## BaYSe₂F (No. 123), biaxially strained by -3% in the (001) plane, cell otherwise fixed
PBEsol results
static dielectric constant: 29.6

## Ta₂Os (No. 164)
r2SCAN results
mean atomic volume: 16.4 Å3/atom

## TiNbAl4 (F-43m)
r2SCAN results
isotropic Poisson ratio (VRH): 0.194
polycrystalline P-wave velocity: 7.958 km/s
speed of sound (shear waves, polycrystal): 4.904 km/s
θ_D^el: 642.6 K

## Cu2CdSnSe2Te2 (Fmm2)
PET-OMAD-S (machine-learned potential) results
G_VRH: 18.46 GPa
Hill Young's modulus E_H: 49.70 GPa
isotropic Poisson ratio (VRH): 0.346
polycrystalline P-wave velocity: 3.615 km/s
speed of sound (shear waves, polycrystal): 1.754 km/s
θ_D^el: 196.4 K

## MgAgZn2 (I4/mmm)
PBEsol results
bulk modulus B_0: 81 GPa

## SrCa₂LaNi (No. 123)
HSE06 results
theoretical band gap E_g: 0.00 eV

## BaCaCu₂Si₂ (No. 164)
HSE06 results
theoretical band gap E_g: 0.00 eV

## Pb₂CdS₂Se (No. 164), at a pressure of 3 GPa
r2SCAN results
lattice parameter a: 4.086 Å
unit-cell parameter c: 10.04 Å
mass per unit volume: 7.662 g/cm^3
mean nearest-neighbour (NN) spacing: 2.855 Å
shortest center-to-vertex distance in the Cd coordination polyhedron: 2.753 Å
distance from Cd to its farthest first-shell neighbor: 2.753 Å